DFT results

Formula	Space group	Case	Functional	Elastic modulus C13 [GPa]	Elastic modulus C33 [GPa]	Elastic modulus C44 [GPa]	Polycrystalline Poisson's ratio ν (Hill average)
SSeZr	P63mc	constrained to the SnSSe lattice	rev-vdW-DF2	10.14	40.52	8.70	0.241